Simulation summary

* zinc-blende ZnS [F-43m], Na-on-Zn substitution paired with a Na-on-Zn substitution, in its lowest form at each charge: r2SCAN (remark: the pair may not be bound; not checked against measurements) lowest principal value of the force dipole tensor at defect charge q = -2, Fermi level at the top of the valence band (positive when it dilates the crystal) 10.1 eV, intermediate principal value of the force dipole tensor (elastic dipole, positive for dilation of the crystal) in the -2 charge state, EF at the valence band top 12.5 eV, maximum eigenvalue of the elastic dipole tensor Pij for q = -2 and EF = E_VBM (positive = expansive) 12.5 eV
* alpha-aluminium oxide, C-on-Al substitution paired with a Ca-on-Al substitution, in its lowest form at each charge: DD-r²SCAN (remark: not checked against measurements) lowest eigenvalue of the elastic dipole tensor in charge state 0 (positive for lattice expansion) 16.7 eV, P2 (q = 0), elastic dipole tensor eigenvalue with P1 ≤ P2 ≤ P3 (positive for expansion) 24.4 eV, maximum eigenvalue of the elastic dipole tensor Pij for q = 0 (positive = expansive) 26.0 eV
* polar orthorhombic hafnium dioxide [Pca21], Al-on-Hf substitution paired with a La-on-Hf substitution, in its lowest form at each charge: HSE06 (remark: not checked against measurements) lowest principal value of the force dipole tensor at defect charge q = -2, Fermi level at the top of the valence band (positive when it dilates the crystal) 4.0 eV, intermediate principal value of the force dipole tensor (elastic dipole, positive for dilation of the crystal) in the -2 charge state, EF at the valence band top 14.8 eV, maximum eigenvalue of the elastic dipole tensor Pij for q = -2 and EF = E_VBM (positive = expansive) 24.3 eV
* 4H-SiC [P63mc], B on Si's site next to a vacancy of Si, in its lowest form at each charge: DD-r²SCAN (remark: the spin is unsure; the pair may not be bound; not checked against measurements) lowest principal value of the force dipole tensor at defect charge q = -3, Fermi level at the top of the valence band (positive when it dilates the crystal) -9.9 eV, intermediate principal value of the force dipole tensor (elastic dipole, positive for dilation of the crystal) in the -3 charge state, EF at the valence band top -4.5 eV, maximum eigenvalue of the elastic dipole tensor Pij for q = -3 and EF = E_VBM (positive = expansive) 7.1 eV